Calculated properties

## one V atom on free-standing monolayer 1H-NbS2 with one S vacancy in the upper face
RPBE on rev-vdW-DF2 geometries results
remark: the same calculation in r2SCAN+rVV10 missed its lab check
binding energy (at its deepest site, against the free atom, positive if bound): 4.55 eV
energy relative to the free atom (at the transition state for passing through): -2.87 eV
energy relative to an adatom on the pristine sheet (at its deepest site): 0.52 eV
energy relative to an adatom on the pristine sheet (at the transition state for passing through): 2.20 eV

## Ir [Fm-3m], O-O pair (O off-centre on a vacant Ir site), 108-site supercell
r²SCAN results
remark: this method missed its lab check on indium's pairs in Cu and Ag; may include binding to the vacancy beside O; the two sharing one site, which wasn't tried, may be lower; the interaction reaches far, so further shells and periodic images may matter
binding energy (of the most stable configuration found, positive if they attract): 0.705 eV